First-principles data

neutral Si atom interacting with a neutral Ta atom in vacuum, lowest electronic state found, head-on collision, by centre-of-mass energy / scalar-relativistic CCSD(T) (remark: not checked against measurements) / minimum interatomic separation R_min in a collision at 300 eV 0.794 angstrom / minimum interatomic separation R_min in a collision at 1000 eV 0.561 angstrom
an isolated pair of neutral As and Sb atoms, lowest electronic state found, head-on collision, by centre-of-mass energy / scalar-relativistic PBE0 (remark: not checked against measurements) / minimum interatomic separation R_min in a collision at 1 eV 1.845 angstrom / minimum interatomic separation R_min in a collision at 3 eV 1.776 angstrom / minimum interatomic separation R_min in a collision at 10 eV 1.627 angstrom / minimum interatomic separation R_min in a collision at 30 eV 1.417 angstrom / minimum interatomic separation R_min in a collision at 100 eV 1.141 angstrom / minimum interatomic separation R_min in a collision at 300 eV 0.904 angstrom
neutral Be atom interacting with a neutral Kr atom in vacuum, lowest electronic state found, head-on collision, by centre-of-mass energy / scalar-relativistic PBE0 (remark: not checked against measurements) / minimum interatomic separation R_min in a collision at 1 eV 2.214 angstrom / minimum interatomic separation R_min in a collision at 3 eV 1.749 angstrom / minimum interatomic separation R_min in a collision at 10 eV 1.372 angstrom / minimum interatomic separation R_min in a collision at 30 eV 1.083 angstrom / minimum interatomic separation R_min in a collision at 100 eV 0.772 angstrom / minimum interatomic separation R_min in a collision at 300 eV 0.532 angstrom
neutral Sn atom interacting with a neutral W atom in vacuum, lowest electronic state found, head-on collision, by centre-of-mass energy / scalar-relativistic PBE0 (remark: not checked against measurements) / minimum interatomic separation R_min in a collision at 300 eV 0.986 angstrom / minimum interatomic separation R_min in a collision at 1000 eV 0.741 angstrom / minimum interatomic separation R_min in a collision at 3000 eV 0.546 angstrom
neutral Ga atom interacting with a neutral Y atom in vacuum, lowest electronic state found, head-on collision, by centre-of-mass energy / scalar-relativistic CCSD(T) (remark: not checked against measurements) / minimum interatomic separation R_min in a collision at 1 eV 2.142 angstrom / minimum interatomic separation R_min in a collision at 3 eV 1.948 angstrom / minimum interatomic separation R_min in a collision at 10 eV 1.664 angstrom / minimum interatomic separation R_min in a collision at 30 eV 1.380 angstrom / minimum interatomic separation R_min in a collision at 100 eV 1.081 angstrom / minimum interatomic separation R_min in a collision at 300 eV 0.829 angstrom
neutral Ne atom interacting with a neutral Cu atom in vacuum, lowest electronic state found, head-on collision, by centre-of-mass energy / scalar-relativistic MP2 (remark: not checked against measurements) / minimum interatomic separation R_min in a collision at 1 eV 1.857 angstrom / minimum interatomic separation R_min in a collision at 3 eV 1.545 angstrom / minimum interatomic separation R_min in a collision at 30 eV 1.078 angstrom / minimum interatomic separation R_min in a collision at 100 eV 0.836 angstrom / minimum interatomic separation R_min in a collision at 300 eV 0.610 angstrom / minimum interatomic separation R_min in a collision at 1000 eV 0.4128 angstrom
neutral P atom interacting with a neutral Cs atom in vacuum, lowest electronic state found, head-on collision, by centre-of-mass energy / scalar-relativistic r2SCAN (remark: not checked against measurements) / minimum interatomic separation R_min in a collision at 1 eV 2.156 angstrom / minimum interatomic separation R_min in a collision at 3 eV 1.951 angstrom / minimum interatomic separation R_min in a collision at 10 eV 1.696 angstrom / minimum interatomic separation R_min in a collision at 30 eV 1.439 angstrom / minimum interatomic separation R_min in a collision at 100 eV 1.131 angstrom / minimum interatomic separation R_min in a collision at 300 eV 0.832 angstrom
neutral Nb atom interacting with a neutral Lu atom in vacuum, lowest electronic state found, head-on collision, by centre-of-mass energy / scalar-relativistic MP2 (remark: not checked against measurements) / minimum interatomic separation R_min in a collision at 30 eV 1.391 angstrom
neutral Ba atom interacting with a neutral La atom in vacuum, lowest electronic state found, head-on collision, by centre-of-mass energy / scalar-relativistic ωB97M-V (remark: not checked against measurements) / minimum interatomic separation R_min in a collision at 1 eV 2.440 angstrom / minimum interatomic separation R_min in a collision at 3 eV 2.260 angstrom / minimum interatomic separation R_min in a collision at 10 eV 1.993 angstrom / minimum interatomic separation R_min in a collision at 30 eV 1.702 angstrom / minimum interatomic separation R_min in a collision at 100 eV 1.359 angstrom / minimum interatomic separation R_min in a collision at 300 eV 1.035 angstrom
neutral Sr atom interacting with a neutral Cd atom in vacuum, lowest electronic state found, head-on collision, by centre-of-mass energy / scalar-relativistic Hartree-Fock (remark: not checked against measurements) / minimum interatomic separation R_min in a collision at 1 eV 2.953 angstrom / minimum interatomic separation R_min in a collision at 3 eV 2.403 angstrom / minimum interatomic separation R_min in a collision at 10 eV 1.909 angstrom / minimum interatomic separation R_min in a collision at 30 eV 1.529 angstrom / minimum interatomic separation R_min in a collision at 100 eV 1.187 angstrom / minimum interatomic separation R_min in a collision at 300 eV 0.928 angstrom
neutral O atom interacting with a neutral Cr atom in vacuum, lowest electronic state found, head-on collision, by centre-of-mass energy / scalar-relativistic PBE0 (remark: not checked against measurements) / minimum interatomic separation R_min in a collision at 1 eV 1.242 angstrom / minimum interatomic separation R_min in a collision at 3 eV 1.197 angstrom / minimum interatomic separation R_min in a collision at 10 eV 1.087 angstrom / minimum interatomic separation R_min in a collision at 30 eV 0.926 angstrom / minimum interatomic separation R_min in a collision at 100 eV 0.724 angstrom / minimum interatomic separation R_min in a collision at 300 eV 0.553 angstrom
neutral H atom interacting with a neutral Mn atom in vacuum, lowest electronic state found, head-on collision, by centre-of-mass energy / scalar-relativistic MP2 (remark: not checked against measurements; less sure, as one determinant describes the pair poorly) / minimum interatomic separation R_min in a collision at 1 eV 1.192 angstrom / minimum interatomic separation R_min in a collision at 3 eV 1.053 angstrom